Computed values

hexagonal ZrTiSn intermetallic in P-62m, (10-10) surface, 6.4 Å film / DFT-LDA (remark: doubtful: it includes the strain energy of another functional's geometry) / surface energy: 2.30 J/m^2
orthorhombic BeCd4Te5 (beryllium cadmium telluride) in Imm2, (100) surface, 4.4 Å film / HSE / surface energy: 0.18 J/m^2
trigonal SrPtWO6 (strontium platinum tungsten oxide) in P312, (11-20) surface, 7.9 Å film / SCAN+rVV10 (remark: doubtful: it includes the strain energy of another functional's geometry) / surface energy: 1.43 J/m^2
tetragonal Zr4Ag intermetallic in I4/m, (101) surface, 10.7 Å film / BEEF-vdW (remark: doubtful: it includes the strain energy of another functional's geometry) / surface energy: 1.87 J/m^2
Ir2Si in Pnma, (001) surface, 3.8 Å film / SevenNet-l3i5 (machine-learned potential) / surface energy: 2.21 J/m^2
orthorhombic cesium aluminum chloride (CsAlCl4) in Pnma, (100) surface, 17.5 Å film / PBEsol+D3 (remark: doubtful: it includes the strain energy of another functional's geometry) / surface energy: 0.17 J/m^2
monoclinic FrVTe2 (francium vanadium telluride) in C2/c, (100) surface, 11.3 Å film / r²SCAN / surface energy: 0.17 J/m^2
rhombohedral MgHfAs2 (magnesium hafnium arsenide) in R-3m, (10-10) surface, 5.5 Å film / r²SCAN (remark: doubtful: it includes the strain energy of another functional's geometry) / surface energy: 1.14 J/m^2